DFT results

crystal, symmetry, theory, ρ [g cm⁻³], mean NN distance [Å], unit-cell parameter a [Å], unit-cell parameter c [Å], average S-site bond length (6 nearest neighbors) [Å]
SrNiSO6, P312, r2SCAN meta-GGA, 4.430, 1.775, 4.698, 5.381, 1.662